Simulation summary

- ordered CdS0.25Se0.75 (Pmm2), Cl substituting for S (Cl_S), 1-in-4 replacement: DFT-PBEsol (remark: doubtful) substitution energy 0.36 eV
- rock-salt burnt lime, Sb substituting for Ca (Sb_Ca), 1-in-16 replacement: DFT-r2SCAN substitution energy 7.56 eV